First-principles data

formula	symmetry	case	method	remark	formation energy [eV]
trigonal BaCd2P2	P-3m1	V_{Ba}^× center, Ba-rich regime	r²SCAN+rVV10	-	4.95
cubic In3Ga5O12	Ia-3d	V_{Ga}^× center, Wyckoff 24d, x = 0.38, y = 0, z = 0.25, gallium-rich growth	r2SCAN meta-GGA	-	8.10
orthorhombic Mg2AsN3	Cmc21	V_{As}^× center, As-rich regime	r2SCAN meta-GGA	ends as N on As's site beside a vacancy of N	5.57
rhombohedral In6WO12	R-3	V_{In}^× center, In-rich regime	r2SCAN meta-GGA	-	7.82
hexagonal YSi2	-	V_{Y}^× center, Y-rich regime	r2SCAN meta-GGA	-	3.25
orthorhombic Ta2C	Pnnm	V_{Ta}^× center, Ta-rich regime	r2SCAN meta-GGA	-	5.17
tetragonal Al2SbP	I-42d	V_{Al}^× center, Al-rich regime	r²SCAN+rVV10	-	3.83
cubic MgCu4Sn	F-43m	V_{Mg}^× center, Mg-rich regime	r2SCAN meta-GGA	-	1.66
monoclinic Ta4Ni3S16	C2/m	V_{S}^× center, Wyckoff position 4i (0.43, 0, 0.31), S-rich limit	r²SCAN+rVV10	Another defect let the crystal relax to a form that is 6 meV per atom lower, so the crystal may be unstable, though in a metal so small a gain may come from the sampling of k-points	0.78
cubic Hf6Pd7Al16	Fm-3m	V_{Hf}^× center, Hf-rich regime	r2SCAN meta-GGA	-	3.33
hexagonal NbFe6Ge6	P6/mmm	V_{Nb}^× center, Nb-rich regime	r2SCAN meta-GGA	-	1.47
tetragonal SrRuO4	I41/a	V_{Ru}^× center, Ru-rich regime	r2SCAN meta-GGA	-	6.19